Computed values

1. MoV2Si [Ama2], (110)-oriented surface, 9.6 Å slab: hybrid DFT (HSE06) electronic density of states near the Fermi level (within about 0.2 eV) 0.556 states/eV per atom